Simulation summary

Task: estimate the DFT-PBEsol result for Pd₆Au₅Cd in P2/m, #10.
Answer: G_VRH 41.25 GPa, Hill Young's modulus EH 115.0 GPa, Poisson's ratio from the Hill-averaged bulk and shear moduli 0.393, polycrystalline P-wave velocity 3.931 km/s, aggregate shear-wave velocity VS 1.649 km/s and ΘD (elastic) 221.1 K

Q: What does SevenNet-0 (machine-learned potential) give for MgLa₂Zn₃ in P4/mmm, #123?
A: The G_VRH is 12.89 GPa, the Hill Young's modulus EH is 34.96 GPa, the stiffness matrix element C11 is 48.10 GPa, the stiffness matrix element C12 is 34.53 GPa, the stiffness matrix element C13 is 33.98 GPa and the stiffness matrix element C33 is 64.92 GPa.

Task: estimate the PET-OMat-S (machine-learned potential) result for CsNa2Au3Sb2 in R-3m.
Answer: G_VRH 5.95 GPa, Hill Young's modulus EH 15.82 GPa, stiffness matrix element C11 34.74 GPa, stiffness matrix element C12 22.04 GPa, stiffness matrix element C13 18.82 GPa and stiffness matrix element C33 13.85 GPa

Q: What does DFT-HSE06 give for Rh₃GaC in Pm3̄m, #221?
A: The G_VRH is 88.48 GPa, the Hill Young's modulus EH is 237.5 GPa, the stiffness matrix element C11 is 396.3 GPa, the stiffness matrix element C12 is 177.3 GPa, the stiffness matrix element C44 is 76.71 GPa and the Poisson's ratio from the Hill-averaged bulk and shear moduli is 0.342.

Task: estimate the SevenNet-l3i5 (machine-learned potential) result for Sr₂ZrTaO₆ in Fm3̄m, #225 (on the lattice of Ba2ZrTaO6).
Answer: G_VRH 51.65 GPa, Hill Young's modulus EH 138.0 GPa, stiffness matrix element C11 259.8 GPa, stiffness matrix element C12 80.75 GPa, stiffness matrix element C44 35.13 GPa and Poisson's ratio from the Hill-averaged bulk and shear moduli 0.336

Q: What does EAM (force field) give for Pt3AgCu2Al2 in Pmmm (remark: doubtful: it relaxed to a cell whose proportions differ from the given one's by over 8%)?
A: The G_VRH is 58.28 GPa, the Hill Young's modulus EH is 157.6 GPa, the Poisson's ratio from the Hill-averaged bulk and shear moduli is 0.352, the polycrystalline P-wave velocity is 4.484 km/s, the aggregate shear-wave velocity VS is 2.140 km/s and the ΘD (elastic) is 295.5 K.

Q: What does SevenNet-0 (machine-learned potential) give for TaCu₅Au₄ in C2/m, #12?
A: The G_VRH is 29.80 GPa, the Hill Young's modulus EH is 83.85 GPa, the Poisson's ratio from the Hill-averaged bulk and shear moduli is 0.407, the polycrystalline P-wave velocity is 3.655 km/s, the aggregate shear-wave velocity VS is 1.450 km/s and the ΘD (elastic) is 198.0 K.

Task: estimate the PET-OMat-S (machine-learned potential) result for Ag5Al2 in P-1.
Answer: G_VRH 20.42 GPa, Hill Young's modulus EH 57.09 GPa, Poisson's ratio from the Hill-averaged bulk and shear moduli 0.398, polycrystalline P-wave velocity 3.820 km/s, aggregate shear-wave velocity VS 1.574 km/s and ΘD (elastic) 205.9 K